Simulation summary

- AuBaSrZn (space group No. 216): r²SCAN R(450 nm) 44 %, R(550 nm) 57 %, R(633 nm) 57 %, R(650 nm) 57 %
- La2Cu4GaGe3 (space group P-4m2): r²SCAN R(450 nm) 47 %, R(550 nm) 49 %, R(633 nm) 48 %, R(650 nm) 48 %
- In6LaMg6 (space group No. 71): r²SCAN R(450 nm) 74 %, R(550 nm) 72 %, R(633 nm) 72 %, R(650 nm) 72 %
- Al2LaPd3 (space group No. 63): r²SCAN R(450 nm) 48 %, R(550 nm) 55 %, R(633 nm) 62 %, R(650 nm) 62 %
- CuLaPt (space group No. 194): r²SCAN R(450 nm) 50 %, R(550 nm) 48 %, R(633 nm) 47 %, R(650 nm) 45 %
- Co2NNiPt (space group No. 123): r²SCAN R(450 nm) 46 %, R(550 nm) 56 %, R(633 nm) 59 %, R(650 nm) 58 %
- IrN4Ti6 (space group No. 63): r²SCAN R(450 nm) 51 %, R(550 nm) 54 %, R(633 nm) 54 %, R(650 nm) 55 %
- Be22Tc (space group No. 227): r²SCAN R(450 nm) 49 %, R(550 nm) 57 %, R(633 nm) 53 %, R(650 nm) 55 %
- Pt9Sb2Zr (space group No. 123): r²SCAN R(450 nm) 60 %, R(550 nm) 60 %, R(633 nm) 56 %, R(650 nm) 55 %
- MnMoNbTa (space group No. 216): r²SCAN R(450 nm) 60 %, R(550 nm) 56 %, R(633 nm) 54 %, R(650 nm) 54 %
- Sc3Ga (space group Immm): r²SCAN R(450 nm) 49 %, R(550 nm) 52 %, R(633 nm) 52 %, R(650 nm) 52 %
- CaCuP2 (space group No. 63): r²SCAN R(450 nm) 37 %, R(550 nm) 44 %, R(633 nm) 52 %, R(650 nm) 54 %
- cubic NiO3Sr: r²SCAN+U R(450 nm) 28 %, R(550 nm) 26 %, R(633 nm) 46 %, R(650 nm) 46 %
- Ga2La3Pd7 (space group No. 139): r²SCAN R(450 nm) 46 %, R(550 nm) 48 %, R(633 nm) 47 %, R(650 nm) 46 %
- In2Pt2Y (space group No. 164): r²SCAN R(450 nm) 53 %, R(550 nm) 55 %, R(633 nm) 59 %, R(650 nm) 59 %
- Al4Ga4Zn (space group No. 139): r²SCAN R(450 nm) 92 %, R(550 nm) 92 %, R(633 nm) 91 %, R(650 nm) 91 %
- CuGaRu2Sc4 (space group No. 166): r²SCAN R(450 nm) 44 %, R(550 nm) 46 %, R(633 nm) 40 %, R(650 nm) 39 %
- Sc3CoSn (space group P63/mmc): r²SCAN R(450 nm) 56 %, R(550 nm) 53 %, R(633 nm) 52 %, R(650 nm) 53 %
- CoNi2Ti (space group No. 139): r²SCAN R(450 nm) 61 %, R(550 nm) 57 %, R(633 nm) 59 %, R(650 nm) 59 %
- ordered Zr0.5Ti0.5Ta0.5Nb0.5 (space group No. 216): r²SCAN R(450 nm) 46 %, R(550 nm) 44 %, R(633 nm) 52 %, R(650 nm) 55 %
- In5Mg (space group No. 123): r²SCAN R(450 nm) 90 %, R(550 nm) 90 %, R(633 nm) 90 %, R(650 nm) 90 %
- Ir4LaSi2 (space group No. 136): r²SCAN R(450 nm) 57 %, R(550 nm) 53 %, R(633 nm) 52 %, R(650 nm) 53 %
- La4MgSn12 (space group No. 229): r²SCAN R(450 nm) 66 %, R(550 nm) 65 %, R(633 nm) 67 %, R(650 nm) 68 %
- Y2PdPt4Si3 (space group P-4m2): r²SCAN R(450 nm) 40 %, R(550 nm) 45 %, R(633 nm) 51 %, R(650 nm) 53 %
- Ca2MgRh4Ge3 (space group P-4m2): r²SCAN R(450 nm) 54 %, R(550 nm) 57 %, R(633 nm) 58 %, R(650 nm) 59 %
- AlIrMg2 (space group No. 194): r²SCAN R(450 nm) 56 %, R(550 nm) 47 %, R(633 nm) 40 %, R(650 nm) 39 %
- LaIn (space group Pmma): r²SCAN R(450 nm) 59 %, R(550 nm) 60 %, R(633 nm) 59 %, R(650 nm) 59 %
- Pt2RhRu (space group No. 99): r²SCAN R(450 nm) 75 %, R(550 nm) 78 %, R(633 nm) 80 %, R(650 nm) 80 %
- AlPtRhZn (space group No. 216): r²SCAN R(450 nm) 42 %, R(550 nm) 45 %, R(633 nm) 52 %, R(650 nm) 52 %
- Ga4NiRh3Sr2 (space group No. 115): r²SCAN R(450 nm) 56 %, R(550 nm) 58 %, R(633 nm) 63 %, R(650 nm) 64 %
- Pt2RhTa3 (space group No. 123): r²SCAN R(450 nm) 57 %, R(550 nm) 60 %, R(633 nm) 60 %, R(650 nm) 60 %
- ErMg2 (space group No. 194): r²SCAN R(450 nm) 57 %, R(550 nm) 47 %, R(633 nm) 51 %, R(650 nm) 54 %